DFT results

formula  case  method  remark  energy of the final state relative to the neutral site alone and NH3 in the gas [eV]
a regular In-O bond near the interface of amorphous Al2O3 on amorphous InGaZnO4  2.0 Å into the amorphous InGaZnO4 from interface 1, total charge 0, reaction: In-O + NH3 → In-NH2 + H-O  HISS  one path at one site in one model; the bonds that change differ from those named; an end point may not be fully relaxed; the path dips below its end; not checked against measurements  0.60